| compound | symmetry | functional | result | expt. |
|---|---|---|---|---|
| Ni2SiO4 | Fd-3m | r2SCAN+U+rVV10 | G 111 GPa; Young's modulus 287 GPa | shear modulus 106 GPa (spinel, single crystal, 298 K) |
| Au2AgPd | P4/mmm | DFT-r2SCAN | density 15.07 g/cc; energy relative to the most stable decomposition products -4 meV per atom; atomization energy per atom 3.55 eV per atom; DOS(E_F) 0.28 per eV per atom | - |
| Ca2Zr7O16 | P-1 | DFT-r2SCAN | optical dielectric constant 4.48; frequency of the lowest Γ-point optical mode -28 cm⁻¹; ω_max(Γ) with LO–TO splitting 817 cm⁻¹ | - |
| GaCuGe2P4 | I-4 | DFT-HSE06 | theoretical band-gap energy 1.4 eV | - |